DFT results

Crystal & Functional & Remark & E$_{GB}$ [J/m^2] \\
\hline
symmetric [1-210] tilt GB on the (20-25) plane in hcp Ti & DFT (PBEsol) & the same calculation in r2SCAN missed its lab check; may depend on the cell's size & 0.618 \\